Simulation summary

Q: What does PBE+D3(BJ) give for Pt<sub>4</sub>Se<sub>5</sub>Te<sub>3</sub> (space group No. 156) ([1-100] axis strained uniaxially by +2%)?
A: The mean transverse normal strain is -0.742 %.

Q: What does SevenNet-0 (machine-learned potential) give for TaCoW<sub>2</sub> (space group No. 216) (remark: not the ground state)?
A: The K<sub>0</sub> is 284 GPa.

Task: estimate the PET-OMat-S (machine-learned potential) result for Na<sub>3</sub>SI (space group No. 160).
Answer: E<sub>f</sub> -1.16 eV atom⁻¹

Task: estimate the GGA-PBEsol result for PtPdNi<sub>2</sub>Si<sub>4</sub> (space group No. 6) (+2.4% biaxial strain in (100), no Poisson relaxation).
Answer: avg. NN distance r<sub>NN</sub> 2.358 Å, min. Pt–1NN distance 2.419 Å and first-shell Pt bond distance (max.) 2.917 Å

Task: estimate the PBE+D3(BJ) result for InSb<sub>3</sub>Te<sub>6</sub> (space group No. 8).
Answer: volume per atom 31.1 Å3/atom

Q: What does PBE0@PBE give for wurtzite beryllium sulfide?
A: The calculated direct band gap is 6.973 eV.

Q: What does GGA-PBEsol give for SiNi3 (space group Pm-3m)?
A: The orientationally averaged unscreened plasma frequency is 1.833 eV and the (ρλ)_avg over directions is 24.53 10⁻¹⁶ Ω m².

Task: estimate the MACE-MPA-0 (machine-learned potential) result for Ca<sub>2</sub>TiRuO<sub>6</sub> (space group No. 123).
Answer: lowest Γ-point phonon frequency excluding acoustic modes (imaginary reported as negative) -94.11 cm^-1

Q: What does rev-vdW-DF2 give for MnBr2 (space group P42/mnm) (remark: not the ground state)?
A: The theoretical density is 4.464 g/cm³, the avg. NN distance r<sub>NN</sub> is 2.647 Å, the lattice parameter a is 6.380 Å, the lattice constant c is 3.925 Å and the mean Mn-site bond distance (CN = 4) is 2.647 Å.
Measurements on MnBr2 (CdI2 type, P-3m1) find a density of 4.385 g/cm³ (298 K, pycnometry in toluene).

Q: What does GGA-PBE give for BC8 tin?
A: The theoretical density is 5.917 g/cm³, the avg. NN distance r<sub>NN</sub> is 2.884 Å, the lattice parameter a is 8.108 Å and the shortest distance between tin and a neighbouring atom is 2.884 Å.
Measurements on Sn (white tin (β, body-centred tetragonal), I41/amd) find a density of 7.3 g/cm³.

Task: estimate the MACE-MPA-0+D3(BJ) (machine-learned potential) result for MgCdZn<sub>4</sub>O<sub>6</sub> (space group No. 8).
Answer: Voigt–Reuss–Hill shear modulus 34.57 GPa, Hill-averaged Young's modulus 94.81 GPa, Hill-averaged Poisson ratio 0.371, isotropic aggregate V<sub>P</sub> 5.614 km s⁻¹, polycrystalline shear wave velocity 2.541 km s⁻¹ and elastic-constant Debye temperature T<sub>D</sub> 364.9 K

Q: What does rev-vdW-DF2 give for Pt<sub>2</sub>SeTe<sub>3</sub> (space group No. 2)?
A: The E<sub>f</sub> is -0.32 eV atom⁻¹.